Simulation summary

| compound | symmetry | system | observed | theory | remark | formation energy from the elements [eV per atom] |
|---|---|---|---|---|---|---|
| Nb2C | P-3m1 | - | Nb2C (phase not stated): formation enthalpy -194.97 kJ/mol (298 K) | HSE06 | - | -0.67 |
| Li$_2$TaNbO$_4$ | P-3m1 | SL with (m, n) = (2, 2) | - | MACE-MPA-0 (machine-learned potential) | - | -2.42 |
| AlGaTeSSe | Pc | SL with (m, n) = (2, 2) | - | HSE06 | - | -0.76 |
| Cr$_2$NiB$_2$ | Immm | - | - | r²SCAN | - | -0.26 |
| Ba$_2$SrMgSe$_2$S$_2$ | P2/m | SL with (m, n) = (2, 2) | - | HSE06 | - | -1.97 |
| Fe$_3$Co$_3$Ni$_2$ | P2/c | SL with (m, n) = (2, 2) | - | PBEsol | - | 0.02 |
| La$_2$VWN$_4$ | P4/mmm | SL with (m, n) = (1, 1) | - | PBEsol | - | -1.23 |
| NbPt$_3$ | I4/mmm | - | - | RPA@r²SCAN | - | -0.71 |
| Pd$_2$AuSn | Fm-3m | - | - | HSE06 | doubtful: it includes the strain energy of another functional's geometry | -0.52 |
| MoRuSi | P-6m2 | - | - | HSE06 | doubtful: it includes the strain energy of another functional's geometry | -0.41 |
| Pt$_2$Cu$_3$Au$_3$ | P2/m | SL with (m, n) = (1, 1) | - | AM05 | doubtful: it includes the strain energy of another functional's geometry | -0.07 |
| BaCa$_2$Mg | P4mm | - | - | HSE06 | - | -0.03 |
| NbTiWCo | P4mm | - | - | r²SCAN | - | -0.04 |
| BaAuP | I-4m2 | - | - | r²SCAN+SOC | doubtful: it includes the strain energy of another functional's geometry | -0.97 |
| Ru2BC | P-6m2 | 3 + 3 superlattice | - | r²SCAN | - | 0.07 |
| MgLaGa4 | F-43m | - | - | MACE-MPA-0 (machine-learned potential) | - | -0.30 |
| Ta$_5$V$_5$Ru$_2$ | Pmmm | SL with (m, n) = (1, 1) | - | optB86b-vdW | doubtful: it includes the strain energy of another functional's geometry | -0.13 |
| Mo$_4$IrRhCo$_2$ | P4/nmm | SL with (m, n) = (2, 2) | - | HSE06 | - | 0.09 |
| Ni$_2$ZnHgGa$_2$ | Pmmm | SL with (m, n) = (1, 1) | - | PBEsol | - | -0.18 |
| Sr6SnSiO2 | P4/mmm | 2 + 2 superlattice | - | r²SCAN+rVV10 | - | -1.62 |
| Hg4SrAs2 | R-3m | - | - | MS-B86bl | doubtful: it includes the strain energy of another functional's geometry | -0.22 |
| K$_2$Rh$_2$SeS$_3$ | Cm | - | - | LDA | doubtful: it includes the strain energy of another functional's geometry | -0.96 |
| Bi$_2$TaNbO$_8$ | P2 | SL with (m, n) = (1, 1) | - | MS2 | doubtful: it includes the strain energy of another functional's geometry | -2.17 |
| K$_2$AlInSb$_2$ | P2/m | SL with (m, n) = (2, 2) | - | PET-OMAD-S (machine-learned potential) | - | -0.32 |